DFT results

GGA-PBEsol run on FeSbS (space group P21/c), (010) surface, 8.8 Å film (remark: doubtful) finished: work function φ = 4.77 eV
SevenNet-0 (machine-learned potential) run on (1 1 0) fcc aluminum surface, 14.2 Å thick film finished: surface energy σ = 0.72 J m⁻² [observed: Al (Fm-3m): mean surface energy 0.98 J/m² (crystal-vapor)]